First-principles data

TiSn2Pt2Se10, neutral Se vacancy (next to 1 Sn and 2 Ti) in a sheet, 30-atom cell, from the pure elements by optB88-vdW (remark: doubtful: it includes the strain energy of another functional's geometry) -> formation energy E_f 1.4 eV
Bi₂Sb₂STe₅ [Cm, No. 8], 2D sheet, thickness of 2 layers by SCAN -> hole effective mass (harmonic mean over directions) 0.346 mₑ
Y₃Zn₂Al₃ intermetallic [Cmcm, No. 63], neutral Al-on-Zn antisite, 48-atom supercell, referenced to the pure elements by MACE-MPA-0 (machine-learned potential) -> formation energy E_f -0.1 eV
cesium rubidium copper antimonide (Cs₃Rb₂CuSb₂) [R3̄m, No. 166], neutral Cs vacancy (next to 2 Cs, 6 Rb and 6 Sb), 32-atom supercell, referenced to the pure elements by PBEsol -> formation energy E_f 0.8 eV
Zr₄CN [I4₁md, No. 109] by r2SCAN -> formation energy -1.1 eV atom⁻¹
cubic perovskite SrTiO₃, Ti-site Si, 1/8 substitution by HSE06 (remark: doubtful: it includes the strain energy of another functional's geometry) -> energy of substitution 2.2 eV
zirconium nitride (Zr₄N₅) [C2/m, No. 12], neutral N vacancy (6-fold site), N-rich environment, 27 atoms per supercell by r2SCAN+SOC -> formation energy E_f 4.1 eV
niobium molybdenum chromium nitride (NbMo₂CrN₄) [P3m1, No. 156], N-site O (next to 6 Mo), 1/16 substitution by r2SCAN -> energy of substitution -0.6 eV
rubidium iridium oxide (Rb₄IrO₄) [C2/m, No. 12], neutral native O interstitial, 36-atom supercell, referenced to the pure elements by r2SCAN -> formation energy E_f -0.5 eV
Ba₂Ga₃Al intermetallic [Fmmm, No. 69] by PBEsol -> density of states within about 0.4 eV of the Fermi energy 0.667 states/eV per atom
BaGaAl intermetallic [P4/nmm, No. 129] by PBEsol -> calculated electronic band gap 0.0 eV
LaSc₂Rh₉ intermetallic [C2/m, No. 12], (100) slab, thickness t = 8.4 Å by r2SCAN -> work function φ 4.3 eV